First-principles data

compound	case	theory	remark	log10 of net reaction events per site per second at 150 °C, disregarding competing reactions	log10 of net reaction events per site per second at 250 °C, disregarding competing reactions	log10 of net reaction events per site per second at 350 °C, disregarding competing reactions	log10 of net reaction events per site per second at 450 °C, disregarding competing reactions
methylated a-SiO2 (SiOCH model) with 2.8 Si-CH3 and 1.4 OH per nm²	reaction C4H12NSi* + NH3 → C4H14N2Si + H* at a full inhibitor layer of bis(dimethylamino)dimethylsilane (bound by SiMe2(NMe2)2 + H* → SiC4H12N* + C2H7N; 0.7 per nm²), in-plane cell area 1.45 nm², pressure of the gas 10 Pa	transition-state theory on HSE06-D3(BJ)//r2SCAN+rVV10	r2SCAN+rVV10 missed its lab check on layers' densities and losses; one patch of a glass that a learned potential made; the slab may have a lower form	-15.1	-12.2	-10.2	-8.8